Simulation summary

Sn2Cd2Se3Te (Pmmm), +1.5% biaxial strain in the (001) plane by DFT (LDA) => density of states within about 0.2 eV of the Fermi energy 0.197 states/eV per atom
tetragonal AgIn (P4/mmm), (001) plane strained biaxially by +2.4% by revPBE+D3(BJ) => density of states within about 0.2 eV of the Fermi energy 0.354 states/eV per atom, mean magnitude of the group velocity on the Fermi surface 11.55 10⁵ m/s, average in-plane stress (tensile positive) 1.987 GPa
cubic CaFeH3 (Pm-3m) by DFT-r2SCAN (remark: doubtful) => density of states within about 0.2 eV of the Fermi energy 0.163 states/eV per atom, DOS spin polarization near E_F 45.28 %
cubic niobium monocarbide by DFT-PBEsol => density of states within about 0.2 eV of the Fermi energy 0.357 states/eV per atom, mean magnitude of the group velocity on the Fermi surface 8.253 10⁵ m/s